DFT results

Ge<sub>2</sub>Sb<sub>2</sub>S<sub>5</sub> in No. 164 by r2SCAN with spin–orbit coupling (remark: The undoped crystal's own electrons and holes change the coefficient by 10 μV/K or more up to 10²⁰ per cm³ at 300 K, up to 10²⁰ at 600 K and up to 10²¹ at 900 K, and the second set's often at heavier doping and lower temperature too. Those values, of which some even have their sign reversed, hang on the overlap, and on giving electrons and holes the same relaxation time. r2SCAN can close a real gap. HSE06 gives these bands a gap of 0.07 eV) => undoped Seebeck coefficient at 300 K -18 μV/K, undoped Seebeck coefficient at 600 K -46 μV/K, undoped Seebeck coefficient at 900 K -52 μV/K
Ca<sub>5</sub>NbN<sub>5</sub> (calcium niobium nitride) in No. 8 by r²SCAN => C<sub>44</sub> 38.2 GPa, C<sub>55</sub> 27.0 GPa, C<sub>66</sub> 52.0 GPa, C<sub>15</sub> 6.1 GPa, C<sub>25</sub> 4.1 GPa, C<sub>35</sub> 2.3 GPa
CuGa<sub>2</sub>AsSe<sub>2</sub> in No. 119 by r²SCAN => Cu RMS displacement per axis at 0 K 0.053 angstrom, Ga RMS displacement per axis at 0 K 0.043 angstrom, As RMS displacement per axis at 0 K 0.040 angstrom, Se RMS displacement per axis at 0 K 0.041 angstrom
pyrochlore Sc<sub>2</sub>Si<sub>2</sub>O<sub>7</sub> in No. 227, hole carriers by r2SCAN with spin–orbit coupling => Seebeck coefficient at 900 K and a carrier concentration of 1e+18 cm⁻³ 849 μV/K, Seebeck coefficient at 900 K and a carrier concentration of 1e+19 cm⁻³ 651 μV/K, Seebeck coefficient at 900 K and a carrier concentration of 1e+20 cm⁻³ 452 μV/K, Seebeck coefficient at 900 K and a carrier concentration of 1e+21 cm⁻³ 253 μV/K
intermetallic SrNiIn<sub>4</sub> in No. 63 by r²SCAN => plasma frequency 4.9 eV, v<sub>F</sub>,rms 0.77 ×10⁶ m/s, DOS at E<sub>F</sub> summed over both spin channels 0.37 per eV per atom, total e–ph coupling constant 0.35, λ<sub>tr</sub> 0.35, energy below which phonons contribute 50% of the transport coupling constant λ<sub>tr</sub> 9.8 meV
TbIr3B2 in P6/mmm, holes by r2SCAN with spin–orbit coupling (remark: The undoped crystal's own electrons and holes change the coefficient by 10 μV/K or more up to 10²¹ per cm³ at 300 K, up to 10²¹ at 600 K and up to 10²¹ at 900 K, and the second set's often at heavier doping and lower temperature too. Those values, of which some even have their sign reversed, hang on the overlap, and on giving electrons and holes the same relaxation time. r2SCAN can close a real gap. In the DFT code and without spin-orbit coupling, HSE06 gives these bands no gap) => Seebeck coefficient at 900 K and a carrier concentration of 1e+18 cm⁻³ -28 μV/K, Seebeck coefficient at 900 K and a carrier concentration of 1e+19 cm⁻³ -28 μV/K, Seebeck coefficient at 900 K and a carrier concentration of 1e+20 cm⁻³ -28 μV/K, Seebeck coefficient at 900 K and a carrier concentration of 1e+21 cm⁻³ -29 μV/K
mariinskite (BeCr<sub>2</sub>O<sub>4</sub>), for T = 600 K by r2SCAN+U => phonon frequency below which 50% of the heat is carried 111 cm^-1, phonon frequency below which 90% of the heat is carried 245 cm^-1
InTe (indium telluride) in No. 160 by r2SCAN+rVV10 and r2SCAN (remark: signs depend on the cell's orientation) => piezoelectric stress constant (e<sub>15</sub>) 0.05 C/m², piezoelectric stress constant (e<sub>22</sub>) -0.02 C/m², piezoelectric stress constant (e<sub>31</sub>) 0.02 C/m², piezoelectric stress constant (e<sub>33</sub>) 0.05 C/m²
HgCdTe<sub>2</sub> (mercury cadmium telluride) in No. 160 by r2SCAN with spin–orbit coupling (remark: The undoped crystal's own electrons and holes change the coefficient by 10 μV/K or more up to 10¹⁹ per cm³ at 300 K, up to 10¹⁹ at 600 K and up to 10²⁰ at 900 K, and the second set's often at heavier doping and lower temperature too. Those values, of which some even have their sign reversed, hang on the gap, and on giving electrons and holes the same relaxation time. r2SCAN can close a real gap. HSE06 gives these bands a gap of 0.32 eV) => σ<sub>aa</sub>/τ at zero doping and T = 300 K 0.41 ×10¹⁸ per Ω m s, σ<sub>aa</sub>/τ at zero doping and T = 600 K 1.1 ×10¹⁸ per Ω m s, σ<sub>aa</sub>/τ at zero doping and T = 900 K 2.1 ×10¹⁸ per Ω m s, ratio of c-axis electrical conductivity to relaxation time at 300 K without doping 0.33 ×10¹⁸ per Ω m s, ratio of c-axis electrical conductivity to relaxation time at 600 K without doping 0.86 ×10¹⁸ per Ω m s, ratio of c-axis electrical conductivity to relaxation time at 900 K without doping 1.6 ×10¹⁸ per Ω m s
RbSm<sub>3</sub>F<sub>10</sub> (rubidium samarium fluoride) in No. 225 by r²SCAN (remark: without LO-TO splitting) => ω<sub>max</sub>(Γ) 490 cm^-1
Ba2Zn2ClF7 in P21/m by r²SCAN => optical dielectric constant 2.58, ionic dielectric constant 10.3, RI 1.61, birefringence δ 0.042, reflectance in the transparent region below the gap 0.054, electronic contribution to the polarizability 15.6 Å³ per formula unit
orthorhombic Cu2GeSe3 in Imm2 by r²SCAN => frequency-pressure slope of the highest phonon mode 5.6 cm-1/GPa, −∂ln ν/∂ln V for the topmost phonon mode 1.41, smallest Gruneisen parameter of phonon modes at 50 cm-1 and above -1.8, bulk modulus of elasticity 68 GPa